DFT results

We ran PBE on Co2Si [Pnma] (no spin) and found that its DOS within ~0.4 eV of EF is 1.038 states/eV per atom and its energy relative to the ferromagnetically initialized state is 5.46 meV per Co atom.

When trigonal Al4TaC4 [P-3m1] is calculated with rev-vdW-DF2, the DOS within ~0.4 eV of EF is 0.110 states/eV per atom.

We ran r2SCAN on monoclinic W3SnSe5Te3 [Pm] (-4.5% strain applied along the [010] axis) and found that its DOS within ~0.4 eV of EF is 0.244 states/eV per atom.

When WMoSe2Te2 [P21/m] is calculated with PBE+D3(BJ), the DOS within ~0.4 eV of EF is 0.321 states/eV per atom.

We ran PBEsol on trigonal WVSe2Te2 [P3m1] (same cell size and shape as WMoSe2Te2) and found that its DOS within ~0.4 eV of EF is 0.357 states/eV per atom, its degree of spin polarisation around EF is -22.26 % and its maximum local spin moment is 0.755 Bohr magnetons.

We ran PBE on Ti4Co7Ge6 [Im-3m] (at 1.5 GPa) and found that its DOS within ~0.4 eV of EF is 0.660 states/eV per atom.

When hexagonal TaAsCl [P-6m2] (ordered P-6m2 structure with 0% unlike-atom pairs) is calculated with PBE, the DOS within ~0.4 eV of EF is 0.494 states/eV per atom.

We ran vdW-DF-cx on monoclinic Hf5Zr2N7 [C2/m] (under 3 GPa) and found that its DOS within ~0.4 eV of EF is 0.293 states/eV per atom.

When orthorhombic MnFe2Co4Ni5 [Pmmm] (uniaxial ε_[001] = +3.6%, ε⊥ = 0) is calculated with PBEsol, the DOS within ~0.4 eV of EF is 1.048 states/eV per atom, the degree of spin polarisation around EF is -27.87 %, the maximum local spin moment is 2.736 Bohr magnetons and the applied uniaxial stress (σ > 0 for tension) is 8.841 GPa.

We ran WC on monoclinic La4B2N5 [C2/m] (+0.8% strain applied along the [100] axis) and found that its DOS within ~0.4 eV of EF is 0.143 states/eV per atom.

When rhombohedral Au6GaAlCl12 [R-3m] is calculated with PBEsol (remark: doubtful), the DOS within ~0.4 eV of EF is 0.291 states/eV per atom.

When orthorhombic MnFe2Pt3Ni6 [Pmm2] is calculated with PBEsol, the DOS within ~0.4 eV of EF is 0.854 states/eV per atom, the degree of spin polarisation around EF is -30.37 % and the maximum local spin moment is 3.358 Bohr magnetons.